compound; system; theory; remark; vacuum-level difference ΔE_vac between the two sides (absolute value) [eV]
freestanding ZrO2 membrane with (100) faces and 6 cation layers, derived from the antipolar orthorhombic Pbca polymorph; H2O adsorbed on both surfaces at 4 per 27 Å² each, indexed to lattice parameters 10.1, 5.3 and 5.1 Å; r2SCAN on r2SCAN+rVV10 geometries; "not checked against measurements; some molecules are loosely bound and turn easily; sensitive to the arrangement of H"; 0.01
free-standing (010) slab of monoclinic (P21/c) HfO2 with 6 cation layers; NH groups replacing surface oxygen one for one, 2 per 26 Å² on each face; r2SCAN on r2SCAN+rVV10 geometries; "not checked against measurements; sensitive to the arrangement of H"; 0.00